First-principles data

nitrogen substituting for oxygen near the interface of amorphous SiO2 on amorphous InGaZnO4, a-InGaZnO4 side of interface 2, d = 6.3 Å
functional: r2SCAN meta-GGA
remark: one site in one model; the glass itself may hold the carrier; includes a wider rearrangement of the stack; an unsure charge correction; its depth differs with its charge; the same calculation in HSE06 missed its lab check
(+5/+3) charge transition level above the VBM of amorphous InGaZnO4: 0.80 eV